Calculated properties

Sr6Bi2PN (P21/c)
functional: r²SCAN+rVV10
2p-projected electron count per N site in the occupied bands: 4.9
DOS-weighted average of E − E_VBM over occupied N 2p states: -1.26 eV

La₅Sn₂Bi₂ (Cmce)
functional: r²SCAN+rVV10
5d-projected electron count per La site in the occupied bands: 2.1
La 5d-band center vs. EF (occupied states): -1.86 eV
4f-projected electron count per La site in the occupied bands: 0.1
La 4f-band center vs. EF (occupied states): -1.50 eV
5s-projected electron count per Sn site in the occupied bands: 1.3
Sn 5s-band center vs. EF (occupied states): -7.12 eV

Ti₅InGa₂ (I4/mcm)
functional: r2SCAN
3d-projected electron count per Ti site in the occupied bands: 2.9
Ti 3d-band center vs. EF (occupied states): -1.24 eV
5s-projected electron count per In site in the occupied bands: 1.2
In 5s-band center vs. EF (occupied states): -6.21 eV
5p-projected electron count per In site in the occupied bands: 2.7
In 5p-band center vs. EF (occupied states): -2.21 eV

Ba2Rh3PdSn4 (P-4m2)
functional: r2SCAN
5s-projected electron count per Sn site in the occupied bands: 1.5
Sn 5s-band center vs. EF (occupied states): -7.54 eV
5p-projected electron count per Sn site in the occupied bands: 2.8
Sn 5p-band center vs. EF (occupied states): -2.76 eV

Y₂V₄Ga₃C₃ (C2/c)
functional: r2SCAN
4d-projected electron count per Y site in the occupied bands: 2.2
3d-projected electron count per V site in the occupied bands: 3.8
V 3d-band center vs. EF (occupied states): -2.43 eV
4s-projected electron count per Ga site in the occupied bands: 1.0
Ga 4s-band center vs. EF (occupied states): -6.93 eV
4p-projected electron count per Ga site in the occupied bands: 2.4

Ca₃Au₃Sn (C2/m)
functional: r2SCAN
5d-projected electron count per Au site in the occupied bands: 9.8
Au 5d-band center vs. EF (occupied states): -4.75 eV
5s-projected electron count per Sn site in the occupied bands: 1.7
Sn 5s-band center vs. EF (occupied states): -7.32 eV
5p-projected electron count per Sn site in the occupied bands: 3.6
Sn 5p-band center vs. EF (occupied states): -2.56 eV

Zr2Au3 (P4/nmm)
functional: r2SCAN
4d-projected electron count per Zr site in the occupied bands: 3.1
Zr 4d-band center vs. EF (occupied states): -2.36 eV
5d-projected electron count per Au site in the occupied bands: 9.6
Au 5d-band center vs. EF (occupied states): -5.25 eV

CsBrF4 (Immm)
functional: r2SCAN
5p-projected electron count per Cs site in the occupied bands: 6.0
DOS-weighted average of E − E_VBM over occupied Cs 5p states: -5.69 eV
4p-projected electron count per Br site in the occupied bands: 3.3
DOS-weighted average of E − E_VBM over occupied Br 4p states: -4.09 eV
2p-projected electron count per F site in the occupied bands: 5.5
DOS-weighted average of E − E_VBM over occupied F 2p states: -3.06 eV

C16H12BrNO3 (P-1)
functional: r²SCAN+rVV10
2p-projected electron count per C site in the occupied bands: 2.7
DOS-weighted average of E − E_VBM over occupied C 2p states: -5.04 eV
1s-projected electron count per H site in the occupied bands: 0.6
DOS-weighted average of E − E_VBM over occupied H 1s states: -6.03 eV
2p-projected electron count per O site in the occupied bands: 4.6
DOS-weighted average of E − E_VBM over occupied O 2p states: -3.93 eV

Na₂Ti(BO₃)₂ (C2/m)
functional: r2SCAN
3d-projected electron count per Ti site in the occupied bands: 2.0
DOS-weighted average of E − E_VBM over occupied Ti 3d states: -4.02 eV
2p-projected electron count per B site in the occupied bands: 1.0
DOS-weighted average of E − E_VBM over occupied B 2p states: -4.81 eV
2p-projected electron count per O site in the occupied bands: 5.0
DOS-weighted average of E − E_VBM over occupied O 2p states: -3.07 eV

Ba4AgGaS6 (P21/c)
functional: r²SCAN+rVV10
4p-projected electron count per Ga site in the occupied bands: 1.8
3p-projected electron count per S site in the occupied bands: 5.2
DOS-weighted average of E − E_VBM over occupied S 3p states: -1.78 eV

Y6InSi2Se3 (C2/m)
functional: r²SCAN+rVV10
4d-projected electron count per Y site in the occupied bands: 2.0
Y 4d-band center vs. EF (occupied states): -2.68 eV
5s-projected electron count per In site in the occupied bands: 1.2
In 5s-band center vs. EF (occupied states): -5.52 eV
5p-projected electron count per In site in the occupied bands: 2.3
In 5p-band center vs. EF (occupied states): -1.34 eV

SmCu2Sn2 (P4/nmm)
functional: r2SCAN
5p-projected electron count per Sn site in the occupied bands: 3.1
Sn 5p-band center vs. EF (occupied states): -3.17 eV

Rb₂Rh₂NpS₆ (C2/m)
functional: r2SCAN
4p-projected electron count per Rb site in the occupied bands: 6.0
DOS-weighted average of E − E_VBM over occupied Rb 4p states: -11.73 eV
4d-projected electron count per Rh site in the occupied bands: 7.8
DOS-weighted average of E − E_VBM over occupied Rh 4d states: -2.72 eV
6d-projected electron count per Np site in the occupied bands: 2.3
5f-projected electron count per Np site in the occupied bands: 4.0

C4H4N2OS (P21/c)
functional: r²SCAN+rVV10
2p-projected electron count per N site in the occupied bands: 3.3
DOS-weighted average of E − E_VBM over occupied N 2p states: -6.09 eV
3p-projected electron count per S site in the occupied bands: 4.4
DOS-weighted average of E − E_VBM over occupied S 3p states: -1.15 eV

Rh₅AuIn₄ (P4/mmm)
functional: r2SCAN
5p-projected electron count per In site in the occupied bands: 2.0
In 5p-band center vs. EF (occupied states): -4.09 eV